First-principles data

Within TASK, near-interface V_Al, SiO2 on the polar faces of Al0.25Ga0.75N (0.6 Å into the Al0.25Ga0.75N from interface 1, the metal face, (0001), of Al0.25Ga0.75N against SiO2, at a site bonded to 3 N + 1 O) (remark: one site in one model; the same calculation in HSE06 missed its lab check) is found to have a Fermi level position above the Al0.25Ga0.75N VBM where the stable charge state changes between -1 and -2 of 1.42 eV and a Fermi level position above the Al0.25Ga0.75N VBM where the stable charge state changes between -2 and -3 of 2.25 eV.